DFT results

According to DFT-HSE06, interstitial oxygen close to the interface of o-HfO2(100) with amorphous SiO2 (within amorphous SiO2, 1.2 Å off interface 1, attached to 2 O in charge state q = +2, to 1 Hf and 1 Si in charge state q = -2) (remark: one site in one model; not converged with the cell's size; this method missed its lab check; includes rebonding) has a ΔQ between the relaxed geometries of charge states 0 and -2 of 20.3 amu^½ Å.